{"formula": "intermetallic CuIr3", "sg": "Pm-3m, no. 221", "xc": "RPBE", "remark": "doubtful: it includes the strain energy of another functional's geometry", "enthalpy of mixing ΔH_mix with respect to pure Fm-3m iridium and Fm-3m copper [meV atom⁻¹]": 213.3}